triclinic Cd3 Hg3 S4 Se2 (space group P1) by DFT-r2SCAN -> energy of formation -0.49 eV per atom
tetragonal Ag1 In1 Zr2 (space group P4/mmm), neutral O at an interstitial site (Oᵢ), cell size N_atoms = 32 by HSEsol -> density of states within about 0.4 eV of the Fermi level 0.612 states/eV per atom
Ti4TaRu3Al2 (space group P4mm), neutral Ti vacancy (site 4 of 4), 40-atom cell, from the pure elements by r2SCAN+rVV10 -> defect formation energy 1.30 eV
monoclinic Al5 Co4 Si1(010) slab (space group C2/m), 5.9 Å thick by DFT-HSE06 (remark: doubtful: it includes the strain energy of another functional's geometry) -> surface energy 2.00 J/m²
orthorhombic Cu2 V3 (space group Fmmm) by DFT-PBEsol (remark: doubtful: it relaxed to a cell whose proportions differ from the given one's by over 8%) -> computed band gap 0.00 eV
trigonal Bi1 Cs1 Na2(0001) slab (space group P3̄m1), 11.4 Å thick by DFT (LDA) (remark: doubtful: it includes the strain energy of another functional's geometry) -> surface energy 0.09 J/m²
hexagonal Ba1 Cu2 Pt3 (space group P6/mmm), neutral antisite Cu on the Pt sublattice (CuPt), cell size N_atoms = 36 by DFT-PBEsol -> density of states within about 0.4 eV of the Fermi level 0.476 states/eV per atom
hexagonal Mn1 P1 Rh1 (space group P6̄2m), As-on-P substitution (AsP) (next to 3 Mn and 6 Rh), 1/9 substitution by DFT-r2SCAN -> density of states within about 0.4 eV of the Fermi level 0.439 states/eV per atom, spin polarisation near the Fermi level -29.54 %, net spin moment of the cell 29.77 μB, largest spin moment on one atom 3.705 μB
trigonal Be1 Te2 Zn1(112̄0) slab (space group P3m1), 10.3 Å thick by DFT-PBEsol -> electron affinity 3.40 eV
C54 titanium digermanide(001) slab (space group Fddd), 10.9 Å thick by DFT-PBEsol -> surface energy 1.76 J/m²
monoclinic Hf2 S10 Sn1 Zr2 (space group C2/m) by DFT (LDA) -> computed smallest direct gap 1.003 eV
Ti2Ta2Zn (space group Fmmm), (100) surface, 3.5 Å film by DFT-PBEsol (remark: doubtful) -> density of states within about 0.2 eV of the Fermi level 1.508 states/eV per atom
hexagonal Mn5 Si1 (space group P6̄2m) by DFT-r2SCAN -> elastic constant C33 540.3 GPa, elastic constant C44 76.40 GPa, Poisson's ratio (Hill average) 0.356, longitudinal speed of sound in a polycrystal 7.270 km/s, transverse speed of sound in a polycrystal 3.433 km/s, elastic Debye temperature 524.2 K
orthorhombic Al5 As7 Ga2 (space group Imm2), neutral native Al interstitial (Alᵢ), 28-atom cell, μi = μi(pure element) by SevenNet-l3i5 (machine-learned potential) -> defect formation energy 2.22 eV
PbSn2Te3 (space group Immm), (010) surface, 12.7 Å film by HISS+SOC -> ionization potential 4.44 eV
tetragonal In2 La1 Pd4 (space group I4/mmm) by DFT-r2SCAN -> density of states within about 0.2 eV of the Fermi level 0.435 states/eV per atom